Simulation summary

compound, symmetry, system, functional, volume [Å³/atom]
SnSiO₄, Cmmm, at 3 GPa, PBEsol, 9.8
La₃FeAl₂O₉, P4/mmm, -3.6% (001) biaxial strain, PBEsol, 10.3